## RhTe2 [Pnnm], (100) surface, 13.5 Å film
PBEsol results
work function: 4.7 eV

## Li-Mg-Ag compound LiMg₂Ag [Fm-3m, cubic], (110) face, film thickness 4.7 Å
r2SCAN+rVV10 results
work function: 3.6 eV

## HfTaNb2N4 [P3m1], (11-20) surface, 6.0 Å film
PBE results
work function: 3.9 eV

## Na-Bi compound NaBi [P4/mmm, tetragonal], (110) face, film thickness 9.6 Å
r2SCAN+D4 results
work function: 3.0 eV